Co5Fe12Ce2 (space group R-3m); DFT (r2SCAN); mass per unit volume: 7.97 g/cm^3; energy relative to competing phases: 125 meV atom⁻¹; atomisation energy per atom: 4.62 eV/atom; N(E_F): 0.98 per eV per atom
BaLa8CoSi6O26 (space group P3); r2SCAN+U; mass per unit volume: 5.41 g/cm^3; energy relative to competing phases: 9 meV atom⁻¹
ordered Cd0.5Zn0.5Se (space group P-4m2); r2SCAN+rVV10; mass per unit volume: 5.52 g/cm^3; energy relative to competing phases: 14 meV atom⁻¹; atomisation energy per atom: 2.87 eV/atom
CaW3O9 (space group P21/m); r2SCAN+U; mass per unit volume: 7.50 g/cm^3; energy relative to competing phases: 19 meV atom⁻¹; N(E_F): 0.11 per eV per atom
Zn3LaAs3 (space group Pnma); r2SCAN+D4; mass per unit volume: 6.29 g/cm^3; energy relative to competing phases: -44 meV atom⁻¹
dicobalt silicide (Co2Si) (space group Pnma), without spin polarization; DFT (r2SCAN); mass per unit volume: 7.88 g/cm^3; atomisation energy per atom: 4.98 eV/atom; N(E_F): 0.912 per eV per atom [experimental value: Co2Si (C37, Pnma): density = 7.28 g/cm³]
Cu4Er3Si4 (space group Immm); DFT (r2SCAN); mass per unit volume: 8.06 g/cm^3; energy relative to competing phases: -5 meV atom⁻¹; N(E_F): 0.20 per eV per atom
Ni7MgGe12O32 (space group Cm); r2SCAN+U; mass per unit volume: 5.67 g/cm^3; energy relative to competing phases: 74 meV atom⁻¹
Sn16Zn15BSb32 (space group P-4); DFT (PBEsol); mass per unit volume: 5.73 g/cm^3; energy relative to competing phases: 31 meV atom⁻¹; N(E_F): 0.11 per eV per atom
Pb4SnTeS4 (space group R3m); r2SCAN+rVV10; mass per unit volume: 7.34 g/cm^3; energy relative to competing phases: 28 meV atom⁻¹; atomisation energy per atom: 3.65 eV/atom
Cd2Au4Sr (space group I4/mmm); DFT (r2SCAN); mass per unit volume: 12.39 g/cm^3; energy relative to competing phases: -47 meV atom⁻¹; atomisation energy per atom: 3.03 eV/atom; N(E_F): 0.23 per eV per atom
InAg7Ba8Te8F8 (space group I-4m2); r2SCAN+rVV10; mass per unit volume: 6.47 g/cm^3; energy relative to competing phases: 45 meV atom⁻¹; atomisation energy per atom: 4.33 eV/atom